Simulation summary

2H-WSe2 (P63/mmc) with F on 1% of the Se sites (3.2×10²⁰ cm⁻³), bulk layered crystal, periodic array of neutral dopants, at the undoped r2SCAN+rVV10 lattice, site symmetry m, no spin-orbit coupling | r2SCAN on r2SCAN+rVV10 geometries (remark: not checked against measurements; another form is close in energy, and other methods may prefer it) | fluorine character of the conduction band edge 0.7 % | conduction band edge spin splitting (minority minus majority) -0.008 eV